Simulation summary

| Compound | Space group | Method | Result |
|---|---|---|---|
| Au-Zn-In-Sn compound Au₄ZnIn₂Sn₃ | P3m1 | r2SCAN meta-GGA | Au–In nearest-neighbor distance 2.68 angstrom; Au–Zn nearest-neighbor distance 2.72 angstrom; Au–Sn nearest-neighbor distance 2.76 angstrom |
| V-Fe-Pt compound V₂FePt₉ | P4/mmm | r2SCAN meta-GGA | max. atomic-sphere spin moment m_s 3.61 Bohr magnetons |